Calculated properties

- SrLu2Se4 in Pnma: G0W0@r2SCAN (with r2SCAN's spin-orbit coupling added) calculated G0W0+SOC direct band gap 2.72 eV, calculated difference between the direct and fundamental band gaps (G0W0+SOC) 0.00 eV
- WAl2O6 in P-31m: G0W0@r2SCAN (with r2SCAN's spin-orbit coupling added) calculated G0W0+SOC direct band gap 4.53 eV, calculated difference between the direct and fundamental band gaps (G0W0+SOC) 0.47 eV
- defect chalcopyrite Al2ZnTe4: G0W0@r2SCAN (with r2SCAN's spin-orbit coupling added) calculated G0W0+SOC direct band gap 2.77 eV, calculated difference between the direct and fundamental band gaps (G0W0+SOC) 0.09 eV
- GaP: G0W0@r2SCAN (with r2SCAN's spin-orbit coupling added) calculated G0W0+SOC direct band gap 2.85 eV, calculated difference between the direct and fundamental band gaps (G0W0+SOC) 0.46 eV
- Nb2As4O11 in P-1: G0W0@r2SCAN (with r2SCAN's spin-orbit coupling added) calculated G0W0+SOC direct band gap 4.67 eV, calculated difference between the direct and fundamental band gaps (G0W0+SOC) 0.00 eV
- SnMgBi2O6 in R3: G0W0@r2SCAN (with r2SCAN's spin-orbit coupling added) calculated G0W0+SOC direct band gap 4.40 eV, calculated difference between the direct and fundamental band gaps (G0W0+SOC) 0.27 eV
- In2Te2Se in Cc: G0W0@r2SCAN (with r2SCAN's spin-orbit coupling added) calculated G0W0+SOC direct band gap 1.75 eV, calculated difference between the direct and fundamental band gaps (G0W0+SOC) 0.00 eV
- chalcopyrite MgSiAs2 in I-42d: G0W0@r2SCAN (with r2SCAN's spin-orbit coupling added) calculated G0W0+SOC direct band gap 2.05 eV, calculated difference between the direct and fundamental band gaps (G0W0+SOC) 0.00 eV